DFT results

cubic lithium iodide by GW (G0W0 from PBE) -> calculated bandgap 5.91 eV [observed: band gap 5.9 eV]
MgCdSe2 (P3m1), in the unit cell of MgZnSe2 by HSE06@PBE -> calculated bandgap 2.57 eV
NiAgCu2 (I4/mmm) by revPBE -> calculated bandgap 0.00 eV
zinc-blende beryllium selenide, uniaxial strain ε = -1.5% along [111] by HSE06@PBE -> calculated bandgap 3.32 eV [observed: unstrained BeSe (F-43m): band gap 4.2 eV]
β-cristobalite SiO2 (I-42d) by GGA-PBEsol -> calculated bandgap 5.78 eV [observed: SiO2 (amorphous, fused silica): band gap 8.7 eV]
cubic perovskite cesium calcium bromide (Pm-3m) by GW (G0W0 from PBEsol) -> calculated bandgap 6.67 eV
KYTe2 (R-3m) by GW (G0W0 from PBEsol) -> calculated bandgap 2.23 eV
half-Heusler TiCoSb (F-43m), +2.4% biaxial strain in the (001) plane by HSE -> calculated bandgap 1.30 eV
wurtzite zinc sulfide (P63mc), uniaxial strain ε = +1.6% along [0001] by GGA-PBEsol -> calculated bandgap 2.06 eV [observed: unstrained ZnS (2H, P63mc): band gap 3.91 eV (2 K, gap at Gamma)]
B1 potassium fluoride, under biaxial strain of +1% in the (001) plane by PBE0@PBE -> calculated bandgap 9.10 eV [observed: unstrained KF (rocksalt, Fm-3m): band gap 10.7 eV]
CdHgZnTe3 (P3m1), in the unit cell of MgHgZnTe3 by HSE06@PBE -> calculated bandgap 0.97 eV
InGa2N3 (I-4m2) by GGA-PBE -> calculated bandgap 0.54 eV
CsO3Cl (R3m) by DFT-LDA -> calculated bandgap 5.21 eV
ScGaN2 (P3m1) by r²SCAN -> calculated bandgap 2.56 eV
Rb2PdF6 (Fm-3m) by GW (G0W0 from PBE) -> calculated bandgap 6.09 eV
B2 ScRu (Pm-3m), +1% biaxial strain in the (001) plane, other dimensions held by GGA-PBE -> calculated bandgap 0.00 eV